First-principles data

At the DFT (r2SCAN) level, tetragonal Y2Fe3RhGe4 (P-4m2) shows a formation energy of -0.6 eV/atom.